{"compound": "Ta3AlC2 MAX phase", "system": "at 16 GPa", "method": "DFT-HSE06", "lowest optical phonon at the zone centre (negative if imaginary) [cm⁻¹]": 56.77}
{"compound": "LaLuNSeF", "space_group": "C2/m", "method": "DFT-PBEsol", "bulk modulus [GPa]": 65}
{"compound": "Cu3Sn", "space_group": "P6_3/mmc", "system": "+3% biaxial strain in the (11-20) plane, other dimensions held", "method": "DFT-r2SCAN", "density of states within about 0.2 eV of the Fermi level [states/eV per atom]": 0.286, "energy relative to the unstrained cell [meV/atom]": 19.71, "mean in-plane stress, positive in tension [GPa]": 6.870}
{"compound": "SrRh2As2", "space_group": "I4/mmm", "method": "rev-vdW-DF2", "remark": "without LO-TO splitting", "highest zone-center phonon frequency [cm-1]": 237}
{"compound": "Nb5Mo3", "space_group": "P4/mmm", "system": "+2% biaxial strain in the (100) plane", "method": "r2SCAN+D3(BJ)-ATM", "volume [Å³/atom]": 17.3}
{"compound": "NbW3", "space_group": "Immm", "method": "LAK", "density of states within about 0.2 eV of the Fermi level [states/eV per atom]": 0.341, "mean Fermi velocity [10⁵ m/s]": 8.150}
{"compound": "CdLaSn", "space_group": "P63/mmc", "method": "DFT-r2SCAN", "density of states within about 0.2 eV of the Fermi level [states/eV per atom]": 0.637, "Drude plasma energy (mean over directions) [eV]": 3.253, "Drude plasma energy (in the basal plane) [eV]": 2.888, "Drude plasma energy (along c) [eV]": 3.882, "resistivity times mean free path, ρλ (mean over directions) [10⁻¹⁶ Ω m²]": 20.95, "resistivity times mean free path, ρλ (in the basal plane) [10⁻¹⁶ Ω m²]": 28.90}
{"compound": "Sr2Lu2Cu2SeS5", "space_group": "Cm", "method": "PET-OMAD-S (machine-learned potential)", "shear modulus (Hill average) [GPa]": 33.94, "Young's modulus (Hill average) [GPa]": 85.20, "highest zone-centre vibration of the computed cell [cm⁻¹]": 297.9, "energy of mixing from SrLuCuSe3 and SrLuCuS3 in the Cmcm structure [meV/atom]": -3.094, "Poisson's ratio (Hill average)": 0.255, "longitudinal speed of sound in a polycrystal [km/s]": 4.168}
{"compound": "CsTl2InCl6", "space_group": "R3", "system": "on the lattice of CsK2InCl6", "method": "DFT-r2SCAN", "remark": "without LO-TO splitting", "highest zone-center phonon frequency [cm-1]": 270}
{"compound": "BiGaO2S", "space_group": "P4mm", "method": "MACE-MPA-0 (machine-learned potential)", "volume [Å³/atom]": 16.3}
{"compound": "Pt2CoNiCu2Al4", "space_group": "Cm", "method": "PET-OMat-S (machine-learned potential)", "transverse speed of sound in a polycrystal [km/s]": 2.446, "elastic Debye temperature [K]": 334.2}
{"compound": "TaHfW4Mo2", "space_group": "P-4m2", "method": "PET-MAD-S 1.6 (machine-learned potential)", "remark": "without LO-TO splitting", "highest zone-center phonon frequency [cm-1]": 222}
{"compound": "ScVSi", "space_group": "P4/nmm", "method": "DFT-HSE06", "net magnetic moment [μB/atom]": 0.20}
{"compound": "Mn3Co4Ge", "space_group": "I4/mmm", "system": "+1.6% biaxial strain in the (100) plane", "method": "DFT-PBEsol", "remark": "without LO-TO splitting", "highest zone-center phonon frequency [cm-1]": 300}
{"compound": "Pd3Zn", "space_group": "Pm-3m", "system": "+1.5% biaxial strain in the (001) plane", "method": "WC", "density of states within about 0.2 eV of the Fermi level [states/eV per atom]": 1.022, "mean Fermi velocity [10⁵ m/s]": 3.542, "energy relative to the unstrained cell [meV/atom]": 1.661, "mean in-plane stress, positive in tension [GPa]": 1.065}
{"compound": "YScPdPt", "space_group": "Amm2", "method": "DFT-PBEsol", "phonon-limited resistivity at 300 K [μΩ cm]": 20.8}